formula  case  functional  remark  result
the aqueous cleavage of the Ti-N bond of Ti(NH2)3-NHTi(NH2)3 (a cluster model of a nitrogen-rich nitride of Ti) by F⁻  3 further explicit waters, etchant at 1 mol/L, a path on which the metal first binds the new group  ωB97M-V/SMD//B3LYP-D4  this method missed its lab check; rough, as its top isn't a saddle; the metal has fewer neighbors than in many solids, so may react far more easily than its film; the metal may hold too few waters; ωB97M-V's barriers on metals are below measured ones; forms with a further bridge, which can be much lower, were left out  overall free-energy barrier ΔG‡ (25 °C, largest climb from the reactants or any earlier minimum) 37.9 kJ/mol; lg(k/s⁻¹) per bond from Eyring theory at 25 °C and c(etchant) = 1 mol/L 6.2
amorphous indium zinc oxide with an atomic In:Zn ratio of 2:1  O atom (bonded to 4 In; to 3 In without the defect; 3.34 Å from the defect) at interstitial H (charge -1; as H on metal; nearest metals In at 1.8 Å, In at 1.9 Å, Zn at 2.9 Å, In at 3.0 Å and Zn at 3.4 Å)  r²SCAN  not checked against measurements; a learned potential made the glass; usually not the lowest form at this charge; without the cell's charged background, about 0.2 eV higher per unit of positive charge; with the core hole its sign may differ  initial-state oxygen 1s core-electron binding energy minus its mean value in the film without defects -0.16 eV; initial-state chemical shift of the O 1s XPS binding energy from the same atom's defect-free value 0.04 eV